DFT results

| Formula | Symmetry | Functional | Remark | Alloy formation enthalpy from the Pm parent compounds Sn3ZnO4 and Ge3ZnO4 [meV/atom] |
|---|---|---|---|---|
| Sn2GeZnO4 | Pm | HSE | doubtful: it includes the strain energy of another functional's geometry | 6.611 |
| SnGe2ZnO4 | Pm | HSE | doubtful: it includes the strain energy of another functional's geometry | -2.591 |